First-principles data

PBEsol ΔSCF on r2SCAN+rVV10 geometries predicts that a surface Zn atom (bonded to 3 O, and to C of the adsorbate; 0.2 Å above the adsorbate-free surface's top heavy atom) beside the adsorbed product of the step AlMe3 → AlMe2* + Me* on pristine wurtzite ZnO(10-10) (coverage 0.75 per nm²) (remark: its lab check passed, but had no case like this; the product may have lower forms) has a ΔBE(Zn 2p3/2) vs. the substrate peak of -0.07 eV.